NiZnLa<sub>2</sub>O<sub>6</sub> in R-3 was studied in r2SCAN+U, where its net moment equals 0.0 μB/atom.
Within the study of a defect (r2SCAN+rVV10, along one configuration coordinate), a Rh dopant on a Sn site (Rh<sub>Sn</sub>) in Sn<sub>2</sub>ZnMgAs<sub>4</sub> in I-4 is found to have a width of the defect's emission band at half its height, at 300 K of 0.21 eV and a defect's Huang-Rhys factor of 8.2.
Within DFT-r2SCAN, RhMn<sub>2</sub>Se<sub>4</sub> in C2/m is found to have a volume of 19 Å³/atom.
Within r2SCAN+U, Mg<sub>2</sub>FeAlTi<sub>2</sub>P<sub>6</sub>O<sub>24</sub> in R3 is found to have a density of 3.12 g/cm³ and an energy above competing phases of 2 meV/atom.
Within band alignment in G0W0 (on r2SCAN's bands), a (100)-oriented surface of wurtzite-derived Zn<sub>2</sub>PN<sub>3</sub> (atoms: as cut) is found to have an ionisation energy by G0W0 of 5.55 eV and an electron affinity by G0W0 of 1.08 eV.
Within the study of adsorption in HSE06 (starting from r2SCAN's structures), a (51-1)-oriented surface of Zn<sub>2</sub>Pd<sub>8</sub>Sb in C2/m is found to have an adsorption energy of H by HSE06 of -0.52 eV, an adsorption energy of S by HSE06 of -0.898 eV and an adsorption energy of H less that of S by HSE06 of 0.38 eV.
Nb4AlC2 in Cmcm was studied in r2SCAN+rVV10, where its bulk modulus equals 219 GPa.
WCoTeO<sub>6</sub> in P2<sub>1</sub>2<sub>1</sub>2 was studied in r2SCAN+U+rVV10, where its net moment equals 0.0 μB/atom.